ordered Hg<sub>0.25</sub>Mg<sub>0.75</sub>Se<sub>0.75</sub>Te<sub>0.25</sub> (space group P3m1, no. 156) / PBEsol / elastic Debye temperature: 185.5 K
LiRhSe<sub>2</sub> (space group P-3m1, no. 164) / PBEsol / elastic Debye temperature: 303.3 K
KO2Cl (space group Cmcm) / r2SCAN / elastic Debye temperature: 254.9 K
La2SbTe (space group Cmme) / PBEsol / elastic Debye temperature: 220.1 K
ScSb (scandium monoantimonide) (space group P6<sub>3</sub>/mmc, no. 194) / r2SCAN / elastic Debye temperature: 317.9 K
CsZn2I5 (space group C2) / HSE06 / elastic Debye temperature: 80.36 K
Bi3O4Br (space group P4/mmm) / r2SCAN / elastic Debye temperature: 251.8 K
In5Sb3As2 (space group C2) / PBEsol / elastic Debye temperature: 208.4 K
ordered GaTa<sub>0.5</sub>Nb<sub>0.5</sub>O<sub>4</sub> (space group Cmmm, no. 65), at 6 gigapascals / r2SCAN / elastic Debye temperature: 592.1 K
ordered Sn<sub>0.5</sub>Ge<sub>0.5</sub>O<sub>2</sub> (space group I4<sub>1</sub>/amd, no. 141) / r2SCAN / elastic Debye temperature: 540.1 K
Ag<sub>3</sub>SSe<sub>3</sub>V (space group R3m, no. 160) / HSE12s / elastic Debye temperature: 143.9 K
PdSSi (space group Pca2<sub>1</sub>, no. 29) / SOGGA / elastic Debye temperature: 454.8 K